First-principles data

optB88-vdW//rev-vdW-DF2 gives the ALD surface step SiH4* + Cl* → SiH3* + HCl* on Mo(110) with 8.9 nm⁻² of preadsorbed Cl (surface cell area 1.12 nm²) (remark: the same calculation in rev-vdW-DF2 missed its lab check on clean surfaces' barriers; the layer rearranges into a higher form than its reference, and a lower one may exist; a lower path, on which other bonds change too, may exist; only an estimate, as no saddle converged) an Ea of the reverse step, with the products adsorbed apart as the reference of 1.18 eV.